First-principles data

hexagonal trilithium antimonide, on the lattice of Li3Bi by GGA-PBEsol -> mean nearest-neighbor separation 2.742 angstrom, ⟨d_NN⟩ (Sb site, 11-fold coordination) 2.934 angstrom